{"formula": "monoclinic ZrO2", "sg": "P21/c", "case": "Si on Zr's site next to Y on Zr's site, charge 0, spin 1/2, about C1 symmetry, nucleus: Zr with 7 O at 2.05 to 2.27 Å, 2.27 Å from the atom with the most spin", "xc": "hybrid DFT (HSE06)", "remark": "a lower, rearranged state exists; the isotropic part is numerically unsure by about 3 MHz; the isotropic part lacks core polarization", "smallest-magnitude principal value of the ⁹¹Zr hyperfine tensor [MHz]": 5.73, "intermediate-magnitude principal value of the ⁹¹Zr hyperfine tensor [MHz]": 5.77, "⁹¹Zr hyperfine interaction tensor eigenvalue of greatest magnitude [MHz]": 7.04}